At the r2SCAN+rVV10 level, O vacancy close to the Ge(001)/GeO2 interface (5.1 Å into the amorphous GeO2 from interface 2, total charge 0, reaction: Ge-Ge + H2O → Ge-OH + H-Ge) (remark: one path at one site in one model; may include a change elsewhere in the stack; not checked against measurements) shows an initial-state energy relative to the isolated neutral site and gas-phase H2O of -0.77 eV and an energy of the final state with respect to the neutral site plus free H2O of -1.35 eV.
At the HISS level, a regular Si-O bond near the interface of nitrided SiO2 on Si(001) (0.9 Å into the amorphous SiO2 from interface 1, total charge 0, reaction: among the atoms of Si-O + H2O, a step that breaks O-H and forms Si-O and O-H) (remark: one path at one site in one model; the reactants have a lower arrangement; not checked against measurements) shows an initial-state energy relative to the isolated neutral site and gas-phase H2O of -0.10 eV.
According to HSE, an O vacancy near the interface of SiO2 on the polar faces of Al0.25Ga0.75N (1.1 Å into the amorphous SiO2 from interface 2, the N face, (000-1), of Al0.25Ga0.75N against SiO2, total charge 0, reaction: Si-Si + H2O → Si-OH + H-Si) (remark: one path at one site in one model; the bonds that change differ from those named; an end point may not be fully relaxed; the reactants have a lower arrangement; not checked against measurements) has an initial-state energy relative to the isolated neutral site and gas-phase H2O of -0.16 eV.
At the r²SCAN level, an O vacancy near the interface of SiO2 on the polar faces of 4H-SiC (5.6 Å into the amorphous SiO2 from interface 2, the C face, (000-1), of 4H-SiC against SiO2, total charge 0, reaction: Si-Si + H2O → Si-OH + H-Si) (remark: one path at one site in one model; an end point may not be fully relaxed; not checked against measurements) shows an initial-state energy relative to the isolated neutral site and gas-phase H2O of -0.10 eV, an ETS relative to neutral site + H2O(g) of 1.79 eV and an energy of the final state with respect to the neutral site plus free H2O of -1.39 eV.
At the HSE level, an intact Si–O bond close to the interface of SiO2 on Si0.5Ge0.5(001) strained to the Si lattice (0.8 Å into the amorphous SiO2 from interface 1, total charge 0, reaction: among the atoms of Si-O + H2O, a step that breaks O-H and forms Si-O, Si-O and O-H) (remark: one path at one site in one model; not checked against measurements) shows an initial-state energy relative to the isolated neutral site and gas-phase H2O of -0.06 eV and an energy of the final state with respect to the neutral site plus free H2O of 1.27 eV.